Simulation summary

the reaction Al(CH3CH(CH2)CH3)I2* → Al(CH3CH(CH2)CH3)I* + I* on Al-terminated θ-CuAl2(001) | harmonic transition-state theory on rev-vdW-DF2 (remark: this method missed its lab check on barriers) | 200 °C forward rate constant, log10(k/s⁻¹) 11.0 | 300 °C forward rate constant, log10(k/s⁻¹) 11.4 | 400 °C forward rate constant, log10(k/s⁻¹) 11.6 | base-10 logarithm of the per-site reverse rate constant in s⁻¹ at 300 °C and unit coverages 12.0 | log₁₀ of the surface reaction probability per collision from the gas phase at 300 °C 0.0
a-InGaZnO (In:Ga:Zn = 3:1:2), O atom (bonded to 1 Ga and 2 Zn; to 1 Ga and 3 Zn without the defect; 2.60 Å from the defect) at an O vacancy (charge +2; the missing O was bonded to 1 In, 1 Ga and 2 Zn; nearest metals Zn at 2.0 Å, Zn at 2.3 Å, In at 2.6 Å, Ga at 2.6 Å and In at 3.3 Å) | LAK on r2SCAN geometries (remark: such values missed their lab check; a learned potential made the glass; the sign means little, as η is near 1) | C_Q(¹⁷O) -3.96 MHz
the reaction CH3CH* → CH3* + CH* on Si-terminated tetragonal MoSi2(112) | RPBE//rev-vdW-DF2 (remark: not checked against measurements; the surface itself rearranges) | ΔEr (each adsorbed species calculated separately) -0.78 eV
cleavage of the Si-N bond in Si(NH2)3-NH2 (Si3N4 cluster model) by aqueous HF in the presence of H3PO4, associative mechanism, 3 additional explicit waters, preformed etchant complex at 1 mol/L | ωB97M-V/C-PCM//B3LYP-D4 (remark: this method missed its lab check) | Gibbs free energy of the reactant complex relative to the separated reactants at 25 °C -25.9 kJ/mol | Gibbs energy of activation Δ‡G for TS1 measured from the isolated reactants (formation of the Si-F bond, 25 °C) 12.5 kJ/mol | Gibbs energy change from the separated reactants to the first intermediate (adduct) at 25 °C -77.3 kJ/mol | ΔG(IM2) relative to isolated reactants (adduct, T = 25 °C) -61.7 kJ/mol | Gibbs free energy of TS3 (Si–O bond formation with H transfer) relative to the separated reactants at 25 °C -39.8 kJ/mol | relative Gibbs energy of intermediate 3 (adduct, 25 °C, separated reactants = 0) -116.8 kJ/mol
loss of Cl⁻ from GeCl2(C2H4) on gas-phase electron attachment to leave neutral GeCl(C2H4) | r2SCAN-D4//ωB97X-D3(BJ) (remark: not checked against measurements) | Eth (thermochemical, 0 K) -0.07 eV
gas-phase reaction NbI4 → NbI3 + I | a collision-limit estimate on CCSD(T)//PBE0-D3(BJ) (remark: not checked against measurements) | log10 k∞ (s⁻¹), upper bound, 200 °C -12.6 | log10 k∞ (s⁻¹), upper bound, 300 °C -7.3 | log10 k∞ (s⁻¹), upper bound, 400 °C -3.6
the gas-phase reaction Mo(NEt2)4 → Mo(NEt2)3 + NEt2 | a collision-limit estimate on PBE0-D3(BJ) (remark: not checked against measurements) | log10 k∞ (s⁻¹), upper bound, 200 °C -6.7 | log10 k∞ (s⁻¹), upper bound, 300 °C -1.8 | log10 k∞ (s⁻¹), upper bound, 400 °C 1.7
α-Al2O3, Al_{i}, charge +2, spin 1/2, about C3 symmetry, nucleus: O with 4 Al at 1.83 to 2.01 Å, 2.29 Å from the atom with the most spin, mean of 3 alike | hybrid DFT (HSE06) (remark: this charge is never the stable one) | ¹⁷O hyperfine coupling (Axx + Ayy + Azz)/3 -178 MHz | ¹⁷O axial hyperfine parameter b with A∥ = a + 2b -16.9 MHz | ¹⁷O quadrupolar coupling constant CQ -1.40 MHz | η 0.29 | local spin population from Voronoi analysis 0.120 electrons | spin-up minus spin-down s occupation in the atom's PAW sphere 0.019 electrons
amorphous HfO2 with 6.7 OH/nm², reaction O-H* + HfI4 → O-HfI3* + HI at a full inhibitor layer of butanethiol (bound by BuSH + OH* → C4H9S* + H2O; 3.3 per nm²), 10 Pa gas pressure, 1.19 nm² cell | transition-state theory on HSE06-D3(BJ)//r2SCAN+rVV10 (remark: not checked against measurements; one patch of a glass that a learned potential made; with estimated vibrations) | log₁₀ of the net reaction rate per surface site (s⁻¹) at 150 °C, side reactions ignored -4.6 | log₁₀ of the net reaction rate per surface site (s⁻¹) at 250 °C, side reactions ignored -1.3 | log₁₀ of the net reaction rate per surface site (s⁻¹) at 350 °C, side reactions ignored -0.2
fluorinated bixbyite Y2O3(111), with 3.1 F per nm², reaction Y* + 3 F* + Hhfac(g) → Y vacancy + YF2(hfac)(g) + HF(g) at a top Y atom (originally bonded to 3 O and 3 F), 1.94 nm² cell | HSE06-D3(BJ)//r2SCAN+rVV10 (remark: r2SCAN+rVV10 missed its lab check on which materials etch) | total reaction energy per atom removed 7.71 eV
TiSi in Pnma, stoichiometric crystal | RPBE + transition-state theory with r2SCAN vibrations (remark: the same calculation in r2SCAN missed its lab check on diffusion in compounds; leaves out a mechanism that could be faster; a lower path may exist) | Arrhenius activation energy of the a-axis net-transport diffusion coefficient (not the tracer one) of Si at 300 °C 4.66 eV | log₁₀(Da / cm² s⁻¹) for net Si transport at 100 °C (non-tracer) -62.2 | log₁₀(Da / cm² s⁻¹) for net Si transport at 300 °C (non-tracer) -40.3 | log₁₀(Da / cm² s⁻¹) for net Si transport at 400 °C (non-tracer) -34.2
gaseous Pt(OH), name: hydroxoplatinum | ωB97M-V//ωB97X-D3(BJ) (remark: not checked against measurements) | vertical IP 9.14 eV | adiabatic ionization energy 9.07 eV | vertical first electron affinity 1.67 eV | adiabatic electron affinity (AEA) 1.70 eV | anion vertical detachment energy 1.74 eV